Computed values

We ran HISS on In1 Rh4 Sn6 (I$\bar{4}$2m, No. 121) and found that its calculated bandgap energy is 0.0 eV.
When Na2 Ni2 S4 Ti1 (C2/m, No. 12) is calculated with r²SCAN, the lowest q = 0 optical phonon frequency ν$_{opt}$ (minus sign if imaginary) is 75.47 1/cm.
We ran r2SCAN+rVV10 on In$_{Si}$ (11-fold site) in dinickel silicide (P$\bar{6}$2m, No. 189) (1 out of 9) (remark: doubtful: the average over energy may be far from the value at the Fermi level itself, and can even change the other way) and found that its density of states within about 0.4 eV of the Fermi energy is 0.405 states/eV per atom.
When La1 Pt1 Sn2 (P2$_{1}$/m, No. 11) is calculated with GGA-PBEsol, the density of states within about 0.4 eV of the Fermi energy is 0.379 states/eV per atom.